Calculated properties

When ThFe2Si2 [#139] (uniaxially strained by -3.6% along [100]) is calculated with DFT (LDA), the density of states within about 0.2 eV of the Fermi level is 0.637 states/eV per atom.